First-principles data

formula & symmetry & case & theory & remark & result \\
\hline
WO3 glass & - & reaction W-O + HBr → W-Br + H-O of one molecule with one W-O bond, at the bond with the lowest transition state found & rev-vdW-DF2 on r²SCAN+rVV10 geometries & barely checked against measurements; a learned potential made the glass; its cells are open ones, with large voids; probably about 0.2 eV too low, to judge by coupled cluster on molecules; the search is unsure in glasses with a metal; the molecule may have easier ways to react; the attacked bond doesn't fully break & activation barrier (from the molecule's lowest state beside the bond) 0.25 eV \\
ZrHfO4 & Pc & Ti incorporated on the Hf sublattice adjacent to Al incorporated on the Hf sublattice, polar orthorhombic phase, Hf and Zr in alternate (001) planes, charge 0, spin 1/2, about C1 symmetry, nucleus: Ti with 7 O at 1.84 to 2.71 Å, part of the defect, 2.71 Å from the atom with the most spin & PBEsol on HSE06 geometries & transition-metal guests' couplings missed their lab check; a lower, rearranged state exists & isotropic ⁴⁷Ti hyperfine coupling a 0.84 MHz; axial ⁴⁷Ti hyperfine coupling b (A∥ = a + 2b) -0.06 MHz \\
coherently strained Si0.5Ge0.5 on (001) silicon & - & Si atom (bonded to 2 Si at 2.37 to 2.49 Å and 1 Ge at 2.44 Å; 1.9 Å from the defect's centre; 3.6 Å into the Si0.5Ge0.5 from the interface) at a Si vacancy (charge -2; 4.9 Å into the Si0.5Ge0.5 from the interface) in a stack & PBEsol ΔSCF on HSE06 geometries & atoms' shifts narrowly missed their lab check; one small model of the interface; the frozen core made Si's shifts 12% too large in test molecules & core-level Si 2p binding-energy shift (relative to the same atom without the defect) -0.28 eV; initial-state part of the Si 2p shift (relative to the same atom without the defect) 0.11 eV; final-state (screening) part of the Si 2p shift (relative to the same atom without the defect) -0.39 eV \\
InAlP2 (P-4m2) doped with silicon to 6.8×10²⁰ cm⁻³ (6.25% of the indium sites) & - & ordered alloy, periodic array of neutral dopants, at the undoped r2SCAN lattice, no spin-orbit coupling & r²SCAN & not checked against measurements & band velocity relative to the undoped band's (corrected for the array's band folding, at the Fermi surface) 0.96; spectral weight kept by the unfolded band (at the Fermi surface) 81 %; share of the band on Si (at the Fermi surface) 7.6 %; share of the band on the replaced atom before doping (at the Fermi surface) 2.8 % \\
Sc-substituted InGaZnO4 (R3m, 11.1% of the Zn sublattice, 1.4×10²¹ cm⁻³) & - & crystal with Ga and Zn in separate layers, periodic array of neutral dopants, at the undoped r2SCAN lattice, no spin-orbit coupling & TASK on r²SCAN geometries & not checked against measurements & Fermi level above the conduction band edge (undoped host with as many electrons in jellium) 1.262 eV \\
cubic Y2O3 & Ia-3 & Ti incorporated on the Y sublattice, charge +2, spin 1/2, on the Y site with 6 O at a mean 2.28 Å, about C1 symmetry, nucleus: Y with 6 O at 2.21 to 2.40 Å, 2.25 Å from the atom with the most spin & DD-PBE0 on HSE06 geometries & the isotropic part lacks core polarization & isotropic ⁸⁹Y hyperfine coupling a 8.47 MHz; axial ⁸⁹Y hyperfine coupling b (A∥ = a + 2b) 0.16 MHz \\
cubic diamond (C) & - & substitutional Ti dopant, charge -1, 1 unpaired electron, no free-carrier scattering, 1e20 defects/cm³ & r²SCAN + T-matrix and Boltzmann transport & this method missed its lab check on dopants that give free carriers; leaves out scattering by the defect's spin or reorientation; rough, as its electronic state depends on the k-points & mean phonon-defect scattering rate (4 THz) 7.5 ns⁻¹; mean phonon-defect scattering rate (6 THz) 340 ns⁻¹; mean phonon-defect scattering rate (8 THz) 65 ns⁻¹; mean phonon-defect scattering rate (12 THz) 110 ns⁻¹; mean phonon-defect scattering rate (16 THz) 210 ns⁻¹; mean phonon-defect scattering rate (24 THz) 120 ns⁻¹ \\
a shorted capacitor of tetragonal (P4mm) PbZr0.5Ti0.5O3 (001) between O-ended RuO2(101) electrodes & - & 11 cation planes thick, ending in (Zr,Ti)O2, ordered alloy, rutile RuO2 strained to fit the film, abrupt single-domain model & r²SCAN+rVV10 & not checked against measurements & lower principal strain of the electrode to fit the film (positive if tensile) -5.5 %; higher principal strain of the electrode to fit the film (positive if tensile) 3.5 % \\